CaNbO3 (R3c) | DFT (r2SCAN) (remark: the magnetic order is undecided) | net magnetization 0.04 μ_B/atom
PtS (R-3m) | r2SCAN+rVV10 | net magnetization 0.00 μ_B/atom
SrW2Ni (P21/m) | DFT (r2SCAN) (remark: the magnetic order is undecided) | net magnetization 0.00 μ_B/atom
Sr7Ga20O34Cl6 (R-3) | DFT (r2SCAN) | net magnetization 0.00 μ_B/atom
Nb4V3Mn11 (P-3m1) | DFT (r2SCAN) | net magnetization 1.02 μ_B/atom
CrAsS (Pmn21) | DFT (r2SCAN) | net magnetization 1.00 μ_B/atom
Cs2NiFeO4 (P-1) | r2SCAN+U | net magnetization 0.00 μ_B/atom
Th2IrTe (P63/mmc) | r2SCAN+rVV10 | net magnetization 0.00 μ_B/atom
TlBaF5 (P212121) | r2SCAN+rVV10 | net magnetization 0.00 μ_B/atom
Zn3Sb2As4 (I4122) | r2SCAN+rVV10 | net magnetization 0.00 μ_B/atom
Ge2SiS6 (I-42d) | r2SCAN+rVV10 | net magnetization 0.00 μ_B/atom
CuTiO2(TeO3) (P21/c) | r2SCAN+rVV10 | net magnetization 0.00 μ_B/atom